Calculated properties

HISS gives V_O near the a-SiO2/a-InGaZnO4 interface (1.2 angstroms inside the InGaZnO4 (amorphous) from interface 2) (remark: one site in one model; one charge is only metastable; the glass itself may hold the carrier; an unsure charge correction; the same calculation in HSE06 missed its lab check) a (0/-1) charge transition level above the VBM of amorphous InGaZnO4 of 4.28 eV and a (0/-2) charge transition level above the VBM of amorphous InGaZnO4 of 3.76 eV.